Calculated properties

| Formula | System | Method | Remark | pre-modification mean Bader charge of surface N that becomes bonded to 1 added H [e] | Average Bader charge on surface N atoms with 1 added H, after surface modification [e] | Initial mean bond distance to back-bonded Si neighbours, intact bonds, for surface N that takes up 1 added H [Å] | Post-modification average N–Si back-bond distance (unbroken bonds) at surface N sites with 1 added H [Å] |
|---|---|---|---|---|---|---|---|
| HF-adsorbed β-Si3N4(0001) (rearranged, initially clean, 9.3 molecules/nm²) | periodic surface cell, 1.50 nm² in area | r2SCAN+rVV10 | a rebuilt layer, which a real surface needn't reach | -2.34 | -2.02 | 1.734 | 1.703 |